the reaction Ru(cod)(CO)3* + O* → Ru(cyclo[CCH2CH2CHCHCH2CH2CH])(CO)3* + OH* on Ru(0001) (cod: 1,5-cyclooctadiene) was studied in harmonic transition-state theory on optB88-vdW//rev-vdW-DF2 (remark: the same calculation in rev-vdW-DF2 missed its lab check on barriers; a ligand is bound by another atom than usual; an adsorbate's ring lies on the surface, and has nearly left its metal; only an estimate, as no saddle converged), where its log10 of the site-normalized backward rate constant in s⁻¹ at unit coverages, 300 °C equals -0.6.